Computed values

crystal & space group & system & method & remark & result \\
\hline
Mg3HgTe4 & P-43m & - & HSEsol & without LO-TO splitting & top zone-centre optical mode 271 cm-1 \\
Pt$_{5}$ZnAl$_{2}$ & Cmmm & (110) surface plane & r2SCAN & - & WF 4.54 eV \\